Calculated properties

ωB97X-D3(BJ) predicts that the reactant complex of the gas-phase abstraction ScCp2Cl + H → ScCp2 + HCl (doublet) has a d(Sc–Cl) for the bond broken by the reaction of 2.45 Å, a bond order (Mayer) of the Sc–Cl bond broken on going from reactants to products of 0.79, a H–Cl distance (bond formed in the reaction) of 1.95 Å and a H–Cl Mayer BO (bond made in the reaction) of 0.24.